Computed values

TaSi2 (Cmcm, orthorhombic), on the lattice of HfSi2 | DFT-LDA | computed bandgap: 0.00 eV; vs lab value: unstrained TaSi2 (P6222): band gap = 0 eV (a metal, no gap)
SrKCO3F (P-6m2, hexagonal) | MS2 | ΔHf: -2.43 eV atom⁻¹
ScCuO2 (Pna2_1, orthorhombic), on the lattice of CuGaO2 | r2SCAN meta-GGA | softest optical mode frequency at q = 0 (negative if unstable): 46.36 cm⁻¹
Cu3Ti (P4/mmm, tetragonal) | DFT-LDA (remark: doubtful) | net spin moment: 0.00 Bohr magnetons per atom